Calculated properties

Ca2RhPt3 (R-3m), +6.75% shear strain between [1-100] and [0001] | r2SCAN+rVV10 | density of states within about 0.2 eV of the Fermi level: 0.399 states/eV per atom
Ta5Pt3 (Cmmm) | HSE03 | density of states within about 0.2 eV of the Fermi level: 0.592 states/eV per atom
InBi (P4/nmm, #129) | GGA-PBEsol | density of states within about 0.2 eV of the Fermi level: 0.269 states/eV per atom | mean Fermi velocity: 6.650 10⁵ m/s
Mo4ZnGaC2 (P-6m2) | optB88-vdW | density of states within about 0.2 eV of the Fermi level: 0.540 states/eV per atom
Nb3Fe (Fm-3m, #225), at the lattice parameters of Nb3Ru | GGA-PBEsol | density of states within about 0.2 eV of the Fermi level: 0.728 states/eV per atom | mean Fermi velocity: 3.978 10⁵ m/s | largest spin moment on one atom: 0.000 μB
CoB (Pnma), +1.5% biaxial strain in the (010) plane | r2SCAN+rVV10 | density of states within about 0.2 eV of the Fermi level: 0.239 states/eV per atom | energy relative to the unstrained cell: 5.545 meV/atom | mean in-plane stress, positive in tension: 7.513 GPa
TiTa2CN2 (P3m1, #156), at the lattice parameters of TiW2CN2 | r²SCAN | density of states within about 0.2 eV of the Fermi level: 0.412 states/eV per atom | spin polarisation near the Fermi level: 22.45 % | largest spin moment on one atom: 0.384 μB
LaAuGaAl2 (Imm2, #44) | LDA | density of states within about 0.2 eV of the Fermi level: 0.270 states/eV per atom
Y2RuNiZn (Imm2, #44) | HSEsol | density of states within about 0.2 eV of the Fermi level: 0.456 states/eV per atom
CoPt3Al4 (R3, #146), at 3 GPa | r²SCAN | density of states within about 0.2 eV of the Fermi level: 0.576 states/eV per atom
MgNiGa (I4mm, #107) | rMGGAC | density of states within about 0.2 eV of the Fermi level: 0.370 states/eV per atom | mean Fermi velocity: 6.048 10⁵ m/s
V4N3 (I4/mmm, #139) | GGA-PBEsol | density of states within about 0.2 eV of the Fermi level: 0.649 states/eV per atom